1. triclinic BiSnIn3 (P-1, no. 2), point defect Sb_Sn, 1 in 6: PBEsol energy of substitution 0.07 eV
2. D019 SnTi3 (P6_3/mmc, no. 194), point defect Ga_Sn, 1 in 6: HSE06 energy of substitution -0.07 eV
3. rhombohedral Zn5Hg2S6Te (R3m, no. 160), point defect Bi_S (site 2 of 6), 1 in 18: PBEsol energy of substitution 1.89 eV
4. tetragonal Ca2GeSiN4 (I-4, no. 82), point defect Bi_Si, 1 in 4: vdW-DF (remark: doubtful: it includes the strain energy of another functional's geometry) energy of substitution 6.39 eV
5. akimotoite (MgSiO3) (R-3, no. 148), point defect Re_Mg, 1 in 14: MACE-MPA-0 (machine-learned potential) energy of substitution 7.71 eV
6. tetragonal USb2 (P4/nmm, no. 129), point defect Bi_Sb (8-fold site), 1 in 16: PBEsol energy of substitution 0.49 eV
7. orthorhombic Zn3Hg3S4Se2 (Pmm2, no. 25), point defect Cu_Zn (site 3 of 3), 1 in 6: PET-OMat-S (machine-learned potential) energy of substitution 1.43 eV
8. Au3Sn2Sb2 (C2/m), Li substituting for Au (7-fold site), 1 in 12: r²SCAN+SOC (remark: doubtful: it includes the strain energy of another functional's geometry) energy of substitution -0.21 eV